First-principles data

Hf₂O₆PbSr (Pmma, no. 51), Pmma ordering, 67% unlike pairs by OFR2 -> median energy of optical transitions 6.947 eV
carbon dioxide (P4₂/mnm, no. 136) by rev-vdW-DF2 -> median energy of optical transitions 8.914 eV
CaO₈P₄Sr (Cm, no. 8) by mBJ -> median energy of optical transitions 10.21 eV
monoclinic indium tantalate, (010)-plane biaxial strain: +2%, cell clamped out of plane by PBEsol -> median energy of optical transitions 6.802 eV, energy relative to the unstrained structure 11.57 meV atom⁻¹, average in-plane stress (σxx + σyy)/2 (tensile > 0) 7.812 GPa
AlBCu₂S₄ (Fmm2, no. 42) by PBEsol -> median energy of optical transitions 5.606 eV, ΔE relative to the I4̄ configuration 32.65 meV atom⁻¹
As₂BaGeO₈ (C2/m, no. 12), -0.8% (001) biaxial strain by r²SCAN -> median energy of optical transitions 10.85 eV, energy relative to the unstrained structure 1.361 meV atom⁻¹, average in-plane stress (σxx + σyy)/2 (tensile > 0) -1.606 GPa
F₄Tl₂Zn (I4/mmm, no. 139), -2% (001) biaxial strain by PBEsol -> median energy of optical transitions 7.011 eV, energy relative to the unstrained structure 4.208 meV atom⁻¹, average in-plane stress (σxx + σyy)/2 (tensile > 0) -1.831 GPa
BiCu₂ScSe₄ (I4̄2m, no. 121) by r²SCAN -> median energy of optical transitions 3.128 eV